DFT results

Compound, Space group, Case, Theory, Remark, Result
zinc-blende SiGe, F-43m, "B on Si's site, an ordered alloy, charge -1", r2SCAN meta-GGA, "such values missed their lab check; metastable, as the same atoms form a lower defect; one k-point can split like atoms by about 0.3 eV; the frozen core may make Si's shifts 10 to 20% too large", "initial-state Si 2p BE shift vs. the perfect crystal (avg. of 7 atoms, 3.8 Å from defect center) -0.30 eV; initial-state Si 2p BE shift vs. the perfect crystal (avg. of 4 atoms, 3.9 Å from defect center) -0.29 eV"
Si, -, "complex of a substitutional Ge impurity and a substitutional S impurity, q = +2", r2SCAN meta-GGA, such values missed their lab check; one k-point can split like atoms by about 0.3 eV; the frozen core may make Si's shifts 10 to 20% too large, "initial-state Si 2p BE shift vs. the perfect crystal (avg. of 3 atoms, 3.0 Å from defect center) 0.71 eV; initial-state Si 2p BE shift vs. the perfect crystal (avg. of 3 atoms, 3.1 Å from defect center) 1.57 eV; initial-state Si 2p BE shift vs. the perfect crystal (avg. of 4 atoms, 4.0 Å from defect center) 0.64 eV; initial-state Si 2p BE shift vs. the perfect crystal (avg. of 3 atoms, 4.8 Å from defect center) 0.49 eV; initial-state Si 2p BE shift vs. the perfect crystal (avg. of 3 atoms, 4.9 Å from defect center) 0.60 eV"
HfSiO4, #141, "complex of a N dopant on an O site and interstitial H, q = 0", r2SCAN meta-GGA, such values missed their lab check, "ΔEB(Si 2p) w.r.t. perfect bulk (initial-state approx., 1 atom, 3.0 Å from defect center) 0.05 eV; ΔEB(O 1s) w.r.t. perfect bulk (initial-state approx., 1 atom, 3.1 Å from defect center) -0.03 eV; ΔEB(O 1s) w.r.t. perfect bulk (initial-state approx., 1 atom, 3.2 Å from defect center) -0.02 eV; ΔEB(O 1s) w.r.t. perfect bulk (initial-state approx., 1 atom, 3.4 Å from defect center) 0.02 eV"
4H-SiC, P63mc, "P on C's site next to P on Si's site, 4H polytype, charge 0, on the C site with 4 Si at 1.88 to 1.90 Å and the Si site with 4 C at 1.88 to 1.89 Å", r2SCAN meta-GGA, such values missed their lab check, "initial-state Si 2p BE shift vs. the perfect crystal (avg. of 3 atoms, 3.5 Å from defect center) -0.07 eV; initial-state C 1s BE shift vs. the perfect crystal (avg. of 3 atoms, 4.1 Å from defect center) -0.15 eV; initial-state C 1s BE shift vs. the perfect crystal (avg. of 3 atoms, 5.1 Å from defect center) -0.18 eV"
α-quartz SiO2, #154, "interstitial N, q = +1", r2SCAN meta-GGA, such values missed their lab check; the frozen core may make Si's shifts 10 to 20% too large, "initial-state Si 2p BE shift vs. pristine bulk (one atom at 2.2 Å from the defect center, lower-valued of 2 distinct environments there) 1.46 eV; initial-state Si 2p core-level shift (CLS, binding-energy scale) from pristine bulk for one atom in the shell 2.2 Å from the defect center, higher in value of the shell's 2 site classes 1.52 eV; ΔEB(Si 2p) w.r.t. perfect bulk (initial-state approx., 1 atom, 3.3 Å from defect center) 0.76 eV; ΔEB(Si 2p) w.r.t. perfect bulk (initial-state approx., 1 atom, 3.6 Å from defect center) 0.71 eV"
beta-Si3N4, -, "P dopant on a N site, charge state +2, at the N site with 3 Si neighbors at 1.73 Å", r2SCAN meta-GGA, such values missed their lab check; the frozen core may make Si's shifts 10 to 20% too large, "initial-state Si 2p BE shift vs. the perfect crystal (avg. of 3 atoms, 2.2 Å from defect center) 1.01 eV; initial-state Si 2p BE shift vs. the perfect crystal (avg. of 3 atoms, 3.0 Å from defect center) 1.58 eV"
ZrSiO4, #141, "O vacancy, q = +2", r2SCAN meta-GGA, such values missed their lab check; the frozen core may make Si's shifts 10 to 20% too large, "ΔEB(Si 2p) w.r.t. perfect bulk (initial-state approx., 1 atom, 2.5 Å from defect center) 0.92 eV; ΔEB(Si 2p) w.r.t. perfect bulk (initial-state approx., 1 atom, 3.3 Å from defect center) 0.62 eV"
sinoite (Si2N2O), -, "B dopant on a Si site, q = -1", r2SCAN meta-GGA, such values missed their lab check; the frozen core may make Si's shifts 10 to 20% too large, "ΔEB(Si 2p) w.r.t. perfect bulk (initial-state approx., 1 atom, 2.8 Å from defect center) -0.87 eV; initial-state Si 2p BE shift vs. the perfect crystal (avg. of 4 atoms, 2.9 Å from defect center) -0.83 eV; initial-state Si 2p BE shift vs. pristine bulk (one atom at 3.0 Å from the defect center, lower-valued of 2 distinct environments there) -0.83 eV; initial-state Si 2p core-level shift (CLS, binding-energy scale) from pristine bulk for one atom in the shell 3.0 Å from the defect center, higher in value of the shell's 2 site classes -0.71 eV"